| Crystal | Space group | Theory | Result |
|---|---|---|---|
| PdIrLa2 | P2_1/m, monoclinic | r²SCAN | lanthanum 5d density of states at the Fermi energy per eV per lanthanum atom 0.65; lanthanum 4f density of states at the Fermi energy per eV per lanthanum atom 0.061; iridium 5d density of states at the Fermi energy per eV per iridium atom 0.16; palladium 4d density of states at the Fermi energy per eV per palladium atom 0.083 |
| AlNi4Fe | C2/m, monoclinic | r²SCAN | nearest-neighbour bond length d(Fe–Ni) 2.45 angstrom; nearest-neighbour bond length d(Ni–Al) 2.46 angstrom; first-neighbor distance r(Ni–Ni) 2.46 angstrom |
| PtZnAl2 | Cmcm | r²SCAN | bulk resistivity times mean free path along the axis where the product is largest 19.2 ×10⁻¹⁶ Ω m² |
| NaKFrSb | P-3m1, trigonal | r2SCAN+rVV10 | mn* parallel to the (001) plane 0.14 m0; electron m* (∥ c) 0.19 m0 |